{"compound": "Th6MgSr6F30", "space_group": "R-3", "system": "(21-31) face", "method": "r2SCAN+rVV10", "γ_surf [J/m^2]": 0.77}
{"compound": "cadmium(II) sulfide", "space_group": "P4_2/mnm", "method": "r2SCAN+rVV10", "magnetization M [μ_B/atom]": 0.00}
{"compound": "PdNbTe5", "space_group": "Pnma", "method": "r2SCAN+rVV10", "ρ [g cm⁻³]": 7.20, "formation energy ΔE_cp relative to the most competing phases [meV atom⁻¹]": -8, "E_coh per atom [eV per atom]": 3.80, "N(E_F) [per eV per atom]": 0.28}
{"compound": "monoclinic NbTe2", "space_group": "C2/m", "method": "r2SCAN+rVV10", "formation enthalpy [eV per atom]": -0.54}
{"compound": "Hf8GeSi7", "space_group": "Pm", "method": "r2SCAN meta-GGA", "magnetization M [μ_B/atom]": 0.00}
{"compound": "InSc3O6", "space_group": "Ia-3", "system": "neutral vacancy on the O sublattice (VO)", "method": "HSE06 hybrid DFT", "change in total cell magnetization due to one vacancy [μB]": 0.00}
{"compound": "Hf2AcN3", "space_group": "P-3m1", "method": "DFT (PBEsol)", "magnetization M [μ_B/atom]": 0.00}
{"compound": "Ni4LaSi", "space_group": "Cmmm", "method": "DFT (PBEsol)", "modulus of elasticity in shear [GPa]": 59, "elastic modulus (E) [GPa]": 158}
{"compound": "Mo6ScMg2BiO24", "space_group": "P2_1", "method": "r2SCAN meta-GGA", "ρ [g cm⁻³]": 3.60, "formation energy ΔE_cp relative to the most competing phases [meV atom⁻¹]": 47, "E_coh per atom [eV per atom]": 5.51}
{"compound": "Ti3C", "space_group": "P-3m1", "system": "(10-13) face", "method": "r2SCAN meta-GGA", "γ_surf [J/m^2]": 2.14}
{"compound": "Zr2Sc2BaSb2S", "space_group": "I4/mmm", "method": "r2SCAN meta-GGA", "surface energy for the energetically favored orientation and termination [J/m^2]": 0.31}
{"compound": "TcTi2O6", "space_group": "P4_2/mnm", "method": "r2SCAN+U", "bulk modulus B_0 [GPa]": 240}
{"compound": "DyNaO2", "space_group": "Fd-3m", "method": "r2SCAN+rVV10", "remark": "4f moments left out", "magnetization M [μ_B/atom]": 0.00}
{"compound": "HfTh2Se6", "space_group": "P-31m", "method": "r2SCAN+rVV10", "magnetization M [μ_B/atom]": 0.00}
{"compound": "Ac2LiNaO2Te2", "space_group": "P4/nmm", "method": "r2SCAN+rVV10", "modulus of elasticity in shear [GPa]": 32, "elastic modulus (E) [GPa]": 80}
{"compound": "PuNaO3", "space_group": "Pnma", "method": "r2SCAN meta-GGA", "modulus of elasticity in shear [GPa]": 55, "elastic modulus (E) [GPa]": 138}